r2SCAN with half a core hole predicts that an O atom (neighbours Ga at 1.79 Å (which has 4 O), Ga at 1.79 Å (4 O); 2.98 Å from the defect) at an O vacancy (charge +2; the missing O was bonded to 2 In and 2 Zn; nearest metals Zn at 2.3 Å, Zn at 3.1 Å, In at 3.1 Å and In at 3.2 Å) in reduced-density amorphous InGaZnO4 (ρ = 5.24 g cm⁻³) (broadening width 1 eV, energies corrected to reproduce the experimental peak in ZnO) (remark: such values missed their lab check; a learned potential made the glass) has an onset of the O K-edge absorption (where the cross-section reaches 0.25 Mb) of 531.66 eV, a centroid of the O K-edge absorption (over 528 to 548 eV) of 538.81 eV, a peak energy of the O K-edge absorption (1st of 4 peaks) of 535.1 eV, a peak energy of the O K-edge absorption (2nd of 4 peaks) of 537.2 eV, a peak energy of the O K-edge absorption (3rd of 4 peaks) of 540.7 eV and a peak energy of the O K-edge absorption (4th of 4 peaks) of 543.0 eV.